We ran ωB97X-D3(BJ) on the gas-phase abstraction Rh(EtCp)(cod) + H → Rh(cyclo[C(CH2CH2)CHCHCHCH])(cod) + H2 (cod: 1,5-cyclooctadiene) and found that its H-H distance (new bond in the second product) is 0.76 Å and its H-H Mayer bond order (new bond in the second product) is 1.00.
We ran ωB97X-D3(BJ) on the transition state of the gas-phase protolysis MoHCp(CO)3 + HCOOH → Mo(HCOO)Cp(CO)3 + H2 (on the singlet surface) and found that its H-H distance (forming bond) is 0.80 Å and its H-H Mayer bond order (forming bond) is 0.74.